First-principles data

Formula  Space group  Theory  Basal-plane ρ_e-ph at 300 K [μΩ·cm]  300 K lattice-scattering resistivity along c [μΩ·cm]  Electron-phonon mass enhancement parameter λ  Electronic mean free path at T = 300 K [nm]  Lowest zone-center optical phonon frequency (negative if imaginary) [cm^-1]
C3 Hf2 Ta1  P-3m1, trigonal  GGA-PBEsol  18.31  16.65  0.446  7.803  107.1